Calculated properties

Within HSE06, AlSeTe₃TlZn [P1] is found to have a lowest optical phonon frequency at Γ (imaginary shown as negative) of 51.61 cm^-1.

Within HSE06+D3(BJ), ZrSHCl [R3m] (-1.2% uniaxial strain along [1-100]) is found to have a lowest optical phonon frequency at Γ (imaginary shown as negative) of 197.7 cm^-1.